1. H replacing O in the TiN(001) / a-Ta2O5 / TiN(001) stack with 5.2 O atoms per nm² in excess, 2.3 Å from the electrode's outer plane at interface 1, at a site bonded to 1 Ta + 1 Ti, 8.6×10¹³ per cm²: LAK (remark: one site in one model; the defect moves or rebonds away from this site; includes a wider rearrangement of the stack; not checked against measurements) defect formation energy for electrons exchanged with the electrode Fermi level, with respect to H2 and O2 molecules 4.33 eV
2. vacant O site in a stack of (010)-oriented monoclinic HfO2 between TiN(001) contacts with 7.5×10¹⁴ more O atoms per cm², 4.5 Å from the electrode's outer plane at interface 2, in the monoclinic HfO2, at a site bonded to 4 Hf, 9.4×10¹³ per cm²: r²SCAN (remark: one site in one model; includes a wider rearrangement of the stack; not checked against measurements) defect formation energy, E_F set by the metal electrode, μ from the total energy of the O2 molecule 5.10 eV, scavenging energy of this site's O into the electrode onto an inner N site, the displaced N moving towards or into the interface (negative if favorable) 4.40 eV, E_scav(O), this site → pre-existing V_N in the electrode (negative = exothermic) -0.09 eV, O transfer energy from this site to the nearer interface (negative = favourable) 2.79 eV